| Compound | Space group | Theory | Result |
|---|---|---|---|
| Sr3B2O6 | C2/m | r2SCAN | hole effective mass along the b axis 1.1 m0; hole effective mass m_h* at 10° from the (100) normal 1.4 m0; m_h* (10° from c) 13 m0 |
| RaLaCo2O5 | C2/m | r2SCAN+U | E_f -2.3 eV/atom |
| MnRhAs2 | Pmc21 | r2SCAN | stiffness matrix element C11 142 GPa; stiffness matrix element C12 56.2 GPa; stiffness matrix element C13 59.8 GPa; stiffness matrix element C22 151 GPa; stiffness matrix element C23 75.7 GPa; stiffness matrix element C33 158 GPa |
| Cd2RbCs2Br7 | I4/mmm | r2SCAN with spin–orbit coupling | spin splitting of the valence band 0.00 meV; k-linear spin-splitting coefficient of the valence band 0.00 eV Å; conduction-band spin splitting 0.00 meV; spin-splitting parameter α of the conduction band 0.00 eV Å |